First-principles data

According to ωB97M-V//ωB97X-D3(BJ), the gas-phase ion-pair formation e⁻ + Ta(NtBu)Br2 → TaBr2⁻ + NtBu⁺ (rearranged) + e⁻ (remark: not checked against measurements; a ground state's spin is unsure) has a thermochemical threshold energy at 0 K of 10.28 eV. According to PBE0-D3(BJ)//ωB97X-D3(BJ), non-resonant production of the fragment ion pair Zn⁺ + NiPr<sub>2</sub>⁻ by electron impact on gaseous Zn(NiPr<sub>2</sub>) (remark: not checked against measurements) has a thermochemical threshold energy at 0 K of 9.13 eV. At the ωB97M-V//ωB97X-D3(BJ) level, the gas-phase dissociative electron attachment e⁻ + Hf(OMe)2 → Hf(OMe) + OCH3⁻ (remark: not checked against measurements) shows a thermochemical threshold energy at 0 K of 3.66 eV. According to r2SCAN-D4//ωB97X-D3(BJ), the electron-attachment-induced cleavage of vapor-phase BOCl into neutral BCl and the atomic oxygen anion (remark: not checked against measurements) has a thermochemical threshold energy at 0 K of 6.90 eV. According to CCSD(T)//ωB97X-D3(BJ), non-resonant production of the fragment ion pair Ge⁺ + CF<sub>3</sub>⁻ by electron impact on gaseous Ge(CF<sub>3</sub>) (remark: not checked against measurements) has a thermochemical threshold energy at 0 K of 8.59 eV. At the r2SCAN-D4//ωB97X-D3(BJ) level, the reaction SnFBr<sub>3</sub>(g) + e⁻ → SnBr<sub>3</sub>⁺(g) + F⁻(g) + e⁻ (remark: not checked against measurements) shows a thermochemical threshold energy at 0 K of 9.51 eV. According to r2SCAN-D4//ωB97X-D3(BJ), the gas-phase ion-pair formation e⁻ + GaCl2(OPh) → GaCl(OPh)⁺ (rearranged) + Cl⁻ + e⁻ (remark: not checked against measurements) has a thermochemical threshold energy at 0 K of 7.95 eV. At the r2SCAN-D4//ωB97X-D3(BJ) level, the gas-phase dissociative electron attachment e⁻ + Mo(dmae)2 → Mo(dmae)⁻ (rearranged) + dmae (dmae: 2-dimethylaminoethoxo) (remark: not checked against measurements; a ground state's spin is unsure) shows a thermochemical threshold energy at 0 K of 4.40 eV. At the PBE0-D3(BJ)//ωB97X-D3(BJ) level, the gas-phase dissociative electron attachment e⁻ + GaMe(PH3) → Ga(PH3)⁻ + CH3 (remark: not checked against measurements) shows a thermochemical threshold energy at 0 K of 2.03 eV. At the B2GP-PLYP-D3(BJ)//ωB97X-D3(BJ) level, the gas-phase ion-pair formation e⁻ + AlH2(NHtBu) → AlH2⁻ + NHtBu⁺ (rearranged) + e⁻ (remark: not checked against measurements) shows a thermochemical threshold energy at 0 K of 8.36 eV. According to r2SCAN-D4//ωB97X-D3(BJ), H-atom loss on electron ionization of gaseous SnHF (products: SnF⁺ + H + 2 e⁻) (remark: not checked against measurements) has a thermochemical threshold energy at 0 K of 9.83 eV. At the PBE0-D3(BJ)//ωB97X-D3(BJ) level, the electron-attachment-induced cleavage of vapor-phase YCl<sub>3</sub>(AsH<sub>3</sub>) into neutral YCl<sub>2</sub>(AsH<sub>3</sub>) and the atomic chlorine anion (remark: not checked against measurements) shows a thermochemical threshold energy at 0 K of 2.11 eV. At the PBE0-D3(BJ)//ωB97X-D3(BJ) level, the gas-phase DEA channel Ru(CO)(PF<sub>3</sub>) + e⁻ → Ru(CO) + PF<sub>3</sub>⁻ (remark: not checked against measurements; a ground state's spin is unsure) shows a thermochemical threshold energy at 0 K of 1.88 eV. According to PBE0-D3(BJ)//ωB97X-D3(BJ), the gas-phase dissociative electron attachment e⁻ + SnH(OH)2 → SnH(OH) + OH⁻ (remark: not checked against measurements) has a thermochemical threshold energy at 0 K of 0.78 eV. According to r2SCAN-D4//ωB97X-D3(BJ), dissociative electron ionisation of an isolated Co(CO)<sub>2</sub>(NO)(PH<sub>3</sub>) molecule into Co(CO)<sub>2</sub>(PH<sub>3</sub>)⁺, neutral NO and 2 outgoing electrons (remark: not checked against measurements) has a thermochemical threshold energy at 0 K of 9.68 eV. According to B2GP-PLYP-D3(BJ)//ωB97X-D3(BJ), dissociative electron ionisation of an isolated TiF(NH<sub>3</sub>) molecule into TiF⁺, neutral NH<sub>3</sub> and 2 outgoing electrons (remark: not checked against measurements; a ground state's spin is unsure) has a thermochemical threshold energy at 0 K of 7.83 eV.